Simulation summary

monoclinic (P21/c) Hf0.5Zr0.5O2 with Sb on 6.25% of the cation sites and compensating vacancies on 1.56% of the O sites (stress-free, one quasi-random Hf15Zr15Sb2O63 cell) was studied in r2SCAN+rVV10 (remark: not checked against measurements), where its VRH bulk modulus equals 161 GPa and its Hill-averaged shear modulus equals 91 GPa.